Within ωB97M-V/SMD//B3LYP-D4, the second intermediate in the aqueous cleavage of the Si-Si bond of Si(SiH3)(OH)2-SiH3 (a cluster model of silicon) by OH⁻ (6 further explicit waters, etchant at 1 mol/L, associative path; at this point: with the bond broken and a new group on the center) is found to have a q_IAO(central Si) of 1.51 e and an IAO-derived partial atomic charge on the Si being displaced of -0.27 e.